Simulation summary

Q: What does r²SCAN give for Hf3Zn4Ge2 (P-62m)?
A: The formation energy is -0.36 eV/atom.

Measurements on CdGa2O4 (Fd-3m) find a formation enthalpy of -1355 kJ/mol (298 K).
Q: What does r²SCAN give for spinel CdGa2O4 (Fd-3m)?
A: The formation energy is -1.86 eV/atom.

Task: estimate the rev-vdW-DF2 result for Ge2H7Cl3 (P1).
Answer: formation energy -0.26 eV/atom

Q: What does r²SCAN give for K4CuNiS4 (I222)?
A: The formation energy is -0.99 eV/atom.

Experiment gives PbO2 (plattnerite, P42/mnm) a formation enthalpy of -277.4 kJ/mol (298.15 K).
Q: What does r²SCAN give for plumbic oxide (PbO2) (Pnma)?
A: The formation energy is -0.83 eV/atom.

Task: estimate the r²SCAN+rVV10 result for RbCa2InBr6 (Pmn21).
Answer: formation energy -1.94 eV/atom

As measured, UO2(OH)2(H2O) (orthorhombic) has a formation enthalpy of -1827 kJ/mol (298 K).
Task: estimate the r²SCAN+rVV10 result for UO2(OH)2·H2O (Cm).
Answer: formation energy -1.88 eV/atom

Q: What does r²SCAN give for PbHf(BO3)2 (R-3)?
A: The formation energy is -2.73 eV/atom.